Computed values

r2SCAN+rVV10 gives AlCu2PSe4 (space group #82) a density of 4.69 g/cm3, a formation energy with respect to competing phases of 192 meV atom⁻¹ and an E_coh of 3.55 eV per atom.
DFT (PBE) predicts that double perovskite Ca2FeMoO6 has a density of 4.64 g/cm3, a formation energy with respect to competing phases of 53 meV atom⁻¹, an E_coh of 5.68 eV per atom and a N(E_F) of 0.23 per eV per atom.
r2SCAN meta-GGA gives Al3Te5Tl (space group #9) a density of 4.74 g/cm3, a formation energy with respect to competing phases of 11 meV atom⁻¹ and an E_coh of 3.24 eV per atom.
r2SCAN+U gives szomolnokite (FeSO4·H2O) (space group C2/c) a density of 3.07 g/cm3 and a formation energy with respect to competing phases of -21 meV atom⁻¹. In experiments on it, the density is 2.97 g/cm³ (szomolnokite, 298 K).
r2SCAN+rVV10 predicts that AgAsS4Tl2 (space group #70) has a density of 5.76 g/cm3, a formation energy with respect to competing phases of 42 meV atom⁻¹ and an E_coh of 3.16 eV per atom.
r2SCAN meta-GGA gives Co4MgMn (space group #216) a density of 6.87 g/cm3, an E_coh of 4.01 eV per atom and a N(E_F) of 0.66 per eV per atom.
r2SCAN+U gives KCrF6 (space group R-3) a density of 3.09 g/cm3 and a formation energy with respect to competing phases of -57 meV atom⁻¹.
r2SCAN+rVV10 predicts that KBF2(OH)2 (space group P212121) has a density of 2.30 g/cm3 and an E_coh of 4.69 eV per atom.
r2SCAN meta-GGA gives RbTlMo2O8 (space group P-3) a density of 4.52 g/cm3, a formation energy with respect to competing phases of 15 meV atom⁻¹ and an E_coh of 4.95 eV per atom.
r2SCAN+U predicts that F4RbV (space group #127) has a density of 3.81 g/cm3 and a formation energy with respect to competing phases of 7 meV atom⁻¹.
DFT (PBE) gives Al4SiC4 (space group P63mc) a density of 2.98 g/cm3, a formation energy with respect to competing phases of 48 meV atom⁻¹ and an E_coh of 5.59 eV per atom. Experimentally, it has a density of 3.03 g/cm³ (hexagonal).
DFT (PBE) predicts that GeLi3 (space group #65) has a density of 2.37 g/cm3, an E_coh of 2.45 eV per atom and a N(E_F) of 0.25 per eV per atom.